First-principles data

With LAK, we obtain for CuScGaTe4 (P222) a calculated band gap of 0.00 eV. Calculations on Rh4CuAl5 (P4/mmm) (+2.4% biaxial strain in the (001) plane) with WC yield a calculated band gap of 0.00 eV. Calculations on Rb3CoH6 (Fm-3m) with PBEsol yield a formation energy of -0.25 eV/atom. With rVV10, we obtain for MoTi2SnS8 (P3m1) a bulk modulus of 42 GPa. With PBEsol+DMFT, we obtain for Co7RhNi2 (P3m1) a largest lasting moment of a d shell in the paramagnet of 1.043 μB, a largest instantaneous moment of a d shell of 1.692 μB and a mass enhancement of the quasiparticles of 2.265. With r2SCAN, we obtain for V2InO6 (C2/m) (+0.75% biaxial strain in the (001) plane) a volume of 11.5 Å³/atom. Calculations on SrEu3Mg4 (P4/mmm) with PBEsol yield a formation energy of -0.09 eV/atom. With r2SCAN, we obtain for Pb3CdSSe3 (Imm2) a calculated band gap of 1.09 eV. With MACE-MPA-0 (machine-learned potential), we obtain for CaAu5Pb2 (Immm) a lowest optical phonon at the zone centre (negative if imaginary) of 34.47 cm⁻¹. Calculations on orthorhombic palladium monogermanide (-3.6% biaxial strain in the (001) plane) with WC yield a density of states within about 0.2 eV of the Fermi level of 0.316 states/eV per atom. Calculations on Ba2ZrSnS6 (Pmn21) with SevenNet-l3i5 (machine-learned potential) yield a formation energy of -1.44 eV/atom. Calculations on MnGe (Pm-3m) with PBEsol (remark: doubtful: the cell is unstable against strain in DFT) yield a longitudinal speed of sound in a polycrystal of 5.271 km/s, a transverse speed of sound in a polycrystal of 2.152 km/s and an elastic Debye temperature of 315.8 K.